DFT results

an extra Cl atom in amorphous Ti35Si22N43, in one cell, at the most stable site, with nearby atoms Si 2.29, Ti 2.65, Ti 2.82, Ti 2.87, Ti 3.01, Ti 3.35 Å away, without zero-point energy / PBEsol on rescaled r²SCAN geometries (remark: not checked against measurements; a most stable site has a host atom moved to another place, and a lower one may have been missed; a learned potential made the glass) / solution energy at the most stable site (per atom, from Cl2 gas) -0.71 eV
excess chlorine atom in a-WSi2, in one cell, at the most stable site, with nearby atoms W 2.36, W 2.40, Si 2.82 Å away, without zero-point energy / RPBE on rescaled r²SCAN geometries (remark: not checked against measurements; a site's energy may be too low, if the glass itself settled; a most stable site has a host atom moved to another place, and a lower one may have been missed; a learned potential made the glass) / solution energy at the most stable site (per atom, from Cl2 gas) 0.76 eV
excess nitrogen atom in a-TaN, in one cell, at the most stable site, with nearby atoms Ta 2.07, Ta 2.08, Ta 2.10, Ta 2.16, Ta 2.23 Å away, without zero-point energy / DFT (r2SCAN) (remark: not checked against measurements; a learned potential made the glass) / solution energy at the most stable site (per atom, from N2 gas) -2.06 eV
excess hydrogen atom in a-Ir45Ta55, energetically most favourable site in one cell, with tantalum neighbours 1.90, 1.96, 2.09 and 2.11 Å away, ZPVE omitted / PBEsol on rescaled r²SCAN geometries (remark: the same calculation in r2SCAN missed its lab check on diffusion barriers; a learned potential made the glass) / solution energy at the most stable site (per atom, from H2 gas) -0.53 eV
excess oxygen atom in a-Ru50Ta50, in one cell, at the most stable site, with nearby atoms Ta 2.10, Ta 2.11, Ta 2.11, Ta 2.12, Ru 2.39 Å away, without zero-point energy / PBEsol on rescaled r²SCAN geometries (remark: not checked against measurements; a learned potential made the glass) / solution energy at the most stable site (per atom, from triplet O2 gas) -3.22 eV
an extra O atom in amorphous W36Si14N50, mean over cells, without zero-point energy / RPBE on rescaled r²SCAN geometries (remark: not checked against measurements; a learned potential made the glass) / solution energy at the most stable site (per atom, from triplet O2 gas) -3.43 eV
an extra O atom in amorphous Al60Ti40, in one cell, at the most stable site, with nearby atoms Ti 1.96, Ti 1.96, Ti 1.98, Ti 1.99 Å away, without zero-point energy / PBEsol on rescaled r²SCAN geometries (remark: not checked against measurements; a learned potential made the glass) / solution energy at the most stable site (per atom, from triplet O2 gas) -4.74 eV
excess carbon atom in a-TiSi, in one cell, at the most stable site, with nearby atoms Si 1.88, Ti 2.04, Ti 2.12, Ti 2.14, Ti 2.20, Ti 2.35 Å away, without zero-point energy / PBEsol on rescaled r²SCAN geometries (remark: not checked against measurements; a learned potential made the glass) / solution energy at the most stable site (per atom, from diamond) -0.55 eV
an extra F atom in amorphous Ti35Al15N50, mean over cells, without zero-point energy / PBEsol on rescaled r²SCAN geometries (remark: not checked against measurements; a most stable site has a host atom moved to another place, and a lower one may have been missed; a learned potential made the glass) / solution energy at the most stable site (per atom, from F2 gas) -4.66 eV
excess boron atom in a-MoN, in one cell, at the most stable site, with nearby atoms N 1.42, N 1.44, N 1.48, Mo 2.41, Mo 2.55, Mo 2.66 Å away, without zero-point energy / DFT (r2SCAN) (remark: not checked against measurements; a learned potential made the glass) / solution energy at the most stable site (per atom, from α-rhombohedral B) -0.91 eV
excess chlorine atom in a-Ru50Ta50, mean of the supercells, without zero-point correction / DFT (r2SCAN) (remark: not checked against measurements; a site's energy may be too low, if the glass itself settled; a learned potential made the glass) / solution energy at the most stable site (per atom, from Cl2 gas) 0.74 eV
an extra O atom in amorphous Ir45Ta55, in one cell, at the most stable site, with nearby atoms Ta 2.10, Ta 2.12, Ta 2.12, Ta 2.29, Ta 2.34 Å away, without zero-point energy / DFT (r2SCAN) (remark: not checked against measurements; a learned potential made the glass) / solution energy at the most stable site (per atom, from triplet O2 gas) -4.01 eV